Compound	Symmetry	Method	Result
Ti6Pd5Ge	Cmmm	r²SCAN	intraband plasma frequency 2.88 eV; square root of the mean-square Fermi velocity 2.59 ×10⁵ m/s; λ × ρ0 16.4 ×10⁻¹⁶ Ω m²; minimum plasma energy ħω_p 2.66 eV; maximum plasma frequency 3.13 eV; ρλ along the most favorable axis 13.6 ×10⁻¹⁶ Ω m²
CsPdHg3	#221	r²SCAN	color coordinate L* 67; a* value 9; CIE b* -10; chroma C* 13